diamond (C), As_C–v_C complex, lowest formation energy configuration for each q by r2SCAN -> lowest principal value of the defect elastic dipole, q = +1, Fermi energy at the valence-band maximum (expansion positive) -14.7 eV, middle principal elastic dipole moment at charge +1, Fermi level at VBM (sign convention: positive expands the crystal) 30.3 eV, P1 in the +1 charge state for EF = Ev (elastic dipole principal values ordered P1 ≥ P2 ≥ P3, positive for dilatation of the crystal) 30.3 eV
Al(N(CH3)2)(CH3O) adsorbed on Al-terminated Al3Ta(110) by rev-vdW-DF2 (remark: this method missed its lab check) -> formation energy (reference states: Al(s), CH4(g), NH3(g), H2O(g), H2(g)) 0.26 eV
an adlayer of CH on Ru/Si-terminated CsCl-type RuSi(110), 0.97 nm² cell by optB88-vdW//rev-vdW-DF2 (remark: not checked against measurements) -> ΔEf per adsorbate at 1.0 nm^-2 vs. CH4(g) and H2(g), mean 1.55 eV, ΔEf per adsorbate at 4.1 nm^-2 vs. CH4(g) and H2(g), mean 1.44 eV, ΔEf per adsorbate at 6.2 nm^-2 vs. CH4(g) and H2(g), mean 1.44 eV, ΔEf per adsorbate at 8.2 nm^-2 vs. CH4(g) and H2(g), mean 1.54 eV, ΔEf per adsorbate at 9.3 nm^-2 vs. CH4(g) and H2(g), mean 1.62 eV, ΔEf per adsorbate at 10.3 nm^-2 vs. CH4(g) and H2(g), mean 1.68 eV
hydroxylated monoclinic ZrO2(-111) with 4.5 bridging OH nm⁻², reaction hexyne → C6H10* (in which its C bonds to the surface's O; hexyne = 3-hexyne), cell footprint 1.33 nm², gas pressure set to 10 Pa by transition-state theory on r2SCAN+rVV10 (remark: this method missed its lab check on sticking probabilities; with estimated vibrations) -> log₁₀ of the Arrhenius prefactor for the surface reaction starting from the adsorbed state, in s⁻¹, at 250 °C 10.8, log10 of the first-order rate constant for reaction of the adsorbed species, in s⁻¹, at 250 °C -1.1
CuAu-I ordered InGaAs2, Pt_Ga center, μ_tot(q = +1) = 0 μB, μ_tot(q = 0) = 1 μB by HSE06 + one-dimensional multiphonon theory (remark: the spin is unsure; such values missed their lab check badly, and real capture can be far faster) -> σp (direct multiphonon, 300 K, q = 0) 2.2e-14 cm², σp (direct multiphonon, 150 K, q = 0) 1.9e-14 cm², σp (direct multiphonon, 450 K, q = 0) 2.2e-14 cm², Cp (300 K, direct multiphonon capture, defect charge q = 0 before capture) 3.9e-07 cm³/s, thermal activation energy of σp near 300 K, hole capture by the defect in charge state 0 0.00 eV
hexagonal Si3N4 (P6_3/m), cleavage along a (10-10) plane decorated with H interstitials, β-Si3N4 structure, H areal density 9.06 nm⁻² (2 per primitive 2D cell), charge-neutral cell, cleaved at an interlayer spacing of 1.24 Å, both surfaces Si-terminated by r2SCAN (remark: not checked against measurements) -> change in rigid work of separation per H atom relative to the pure crystal -2.60 eV, maximum traction under rigid separation 27.9 GPa, peak traction change Δσ_max/σ_max,0 relative to the pure crystal -50.6 %
TlMo3Te3 (P63/m), r2SCAN structure by r2SCAN (remark: without dispersion, so weakly bound layers or chains may lie too far apart; its Fermi surface is small, so slight doping could change this greatly) -> ⟨vF⟩ 7.14 ×10⁵ m/s
layered hexagonal Al0.67Sc0.33N (layers constrained to be planar) doped with 12.5% Ca on the cation sublattice and charge-compensated by 4.17% vacancies on the N sublattice, 0 GPa, Al26Sc16Ca6N46 quasirandom supercell, single configuration by PBEsol (remark: not checked against measurements) -> a-axis lattice constant 3.509 Å, unit-cell edge c 4.387 Å
Ga–P oxidation by HO2⁻(aq) in GaP modeled as the Ga(OH)2(H2O)-PH2 cluster, extra explicit H2O: 3, etchant: 1 mol/L, reaction type: multistep oxidation by ωB97M-V/C-PCM//B3LYP-D4 (remark: this method missed its lab check; the change with temperature is unreliable; B3LYP-D4 and ωB97M-V disagree, so the saddle may be misplaced; probably too high, as this functional overestimates saddles with a long O-O bond; the metal has fewer neighbors than in many solids, so may react far more easily than its film; the metal may hold too few waters; ωB97M-V's barriers on metals are below measured ones) -> log10 of the per-bond transition state theory rate in s⁻¹ at 80 °C in 1 M etchant -3.6
amorphous SiO2 with 4.1×10¹⁴ OH/cm², reaction toluidine → C7H8N* + H* (by N-H scission, opening one of the surface's Si-O bonds; toluidine = p-toluidine), 1.45 nm² supercell by HSE06-D3(BJ)//r2SCAN+rVV10 (remark: r2SCAN+rVV10 missed its lab check on barriers; one patch of a glass that a learned potential made; the slab has a lower form) -> barrier height measured from the adsorbed state 1.56 eV, saddle-point energy relative to the isolated reactants 0.28 eV
sphalerite-type AlN with Zn and V occupying 16.7% and 8.33% of the cation sublattice, respectively, 0 GPa, Al36Zn8V4N48 quasirandom supercell, single configuration by LDA (remark: the same calculation in HSE06 missed its lab check; a structure has almost no gap, so the k-mesh may be too coarse) -> calculated VBM–CBM gap (counting any defect levels) 0.04 eV
Si(111) with one H bonded to every outermost Si atom, etch step (*Si)GeHF2 → *SiH + GeF2(g) (GeF2 leaving), 1.15 nm² surface cell by ωB97M-V//r2SCAN+rVV10 with a CCSD(T) cluster correction (remark: r2SCAN+rVV10 missed its lab check on desorption) -> reaction energy including product desorption 0.66 eV, energy of the desorbed gaseous product relative to its adsorbed state 0.25 eV